First-principles data

formula; space group; system; functional; result
pyrite-type SiN₂; -; uniaxially strained by +1% along [110]; MACE-MPA-0+D3(BJ) (machine-learned potential); "strain energy 1.280 meV/atom; uniaxial stress σ (positive in tension) 5.538 GPa"
SbS₂; C2/m; biaxial ε∥ = +0.5%, (001) plane; rVV10; "strain energy 0.301 meV/atom; average in-plane stress (tensile positive) 0.391 GPa"
Mg₂ZnO₃; Immm; +3.6% shear deformation between [010] and [100]; r2SCAN meta-GGA; "strain energy 5.153 meV/atom; σ_shear 4.866 GPa"
Ti4MoWC4; Pm; -0.75% biaxial strain in the (001) plane; PET-MAD-S 1.6 (machine-learned potential); "strain energy 1.719 meV/atom; average in-plane stress (tensile positive) -3.123 GPa"
zincblende CdSe; F4̄3m; +3% axial strain along [110] at fixed cross-section; DFT-LDA; "strain energy 6.305 meV/atom; uniaxial stress σ (positive in tension) 2.385 GPa"
MgCu₂In₂S₅; Cm; biaxial ε∥ = +1.5%, (010) plane; r²SCAN+D4; "strain energy 3.619 meV/atom; average in-plane stress (tensile positive) 1.806 GPa"
tetragonal SiS₂; -; biaxial ε∥ = +0.8%, (001) plane; DFT (PBEsol); "strain energy 0.131 meV/atom; average in-plane stress (tensile positive) 0.180 GPa"
15R-ZnS; R3m; uniaxially strained by +3.6% along [112̄0]; r2SCAN meta-GGA; "strain energy 7.198 meV/atom; uniaxial stress σ (positive in tension) 3.239 GPa"
hexagonal diamond Si; -; biaxially strained by +2% in the (112̄0) plane, cell otherwise fixed; DFT (PBEsol); "strain energy 11.36 meV/atom; average in-plane stress (tensile positive) 4.357 GPa"
LuScAu₂O₆; P2/m; biaxially strained by +4.5% in the (100) plane, cell otherwise fixed; mBEEF; "strain energy 56.05 meV/atom; average in-plane stress (tensile positive) 14.15 GPa"
B1 SrO; -; +1% axial strain along [110] at fixed cross-section; SG4; "strain energy 0.739 meV/atom; uniaxial stress σ (positive in tension) 1.617 GPa"
Au2HPS4; P1; +1% biaxial strain in the (001) plane; DFT (PBEsol); "strain energy 0.270 meV/atom; average in-plane stress (tensile positive) 0.192 GPa"
TiTeSe₂S₂; P1̄; biaxial ε∥ = +1.2%, (100) plane; r²SCAN+D3(BJ); "strain energy 1.684 meV/atom; average in-plane stress (tensile positive) 0.944 GPa"
Mg₂Zn₂SeTe₃; P4̄m2; +2.25% shear deformation between [100] and [001]; r²SCAN+SOC; "strain energy 1.044 meV/atom; σ_shear 0.505 GPa"
GaAl₃N₄; P4̄3m; biaxially strained by +1.5% in the (111) plane, cell otherwise fixed; PET-OMAD-S+D3(BJ) (machine-learned potential); "strain energy 7.242 meV/atom; average in-plane stress (tensile positive) 7.107 GPa"
lithium niobite (LiNbO₂); -; uniaxially strained by -2% along [112̄0]; MS0; "strain energy 5.433 meV/atom; uniaxial stress σ (positive in tension) -8.803 GPa"
Sc₂AlN₃; P3̄m1; biaxial ε∥ = +1.6%, (0001) plane; PET-OMat-S (machine-learned potential); "strain energy 7.921 meV/atom; average in-plane stress (tensile positive) 7.371 GPa"
Rb₂SeBr₄; I4/mmm; biaxial ε∥ = -1%, (110) plane; DFT (PBEsol); "strain energy 0.456 meV/atom; average in-plane stress (tensile positive) -0.201 GPa"
AlN; -; +1% axial strain along [0001] at fixed cross-section; SCAN+rVV10; "strain energy 1.132 meV/atom; uniaxial stress σ (positive in tension) 3.921 GPa"
Pd₉InSb₂; P3̄m1; +6.75% shear deformation between [0001] and [11̄00]; SevenNet-0 (machine-learned potential); "strain energy 6.142 meV/atom; σ_shear 1.613 GPa"
Hg₂SeTe; R3m; biaxially strained by +4.5% in the (112̄0) plane, cell otherwise fixed; HSE06 hybrid DFT; "strain energy 37.59 meV/atom; average in-plane stress (tensile positive) 3.692 GPa"
Cd3Zn2Se2Te3; R3m; +1.5% biaxial strain in the (0001) plane; Stillinger-Weber (force field); "strain energy 3.883 meV/atom; average in-plane stress (tensile positive) 1.423 GPa"
ScTaO₄; C2/c; biaxial ε∥ = -3.6%, (001) plane; DFT (PBEsol); "strain energy 24.62 meV/atom; average in-plane stress (tensile positive) -10.60 GPa"
In₄GaP₃Sb₂; R3m; biaxial ε∥ = +0.8%, (112̄0) plane; BLYP+D3; "strain energy 1.098 meV/atom; average in-plane stress (tensile positive) 0.719 GPa"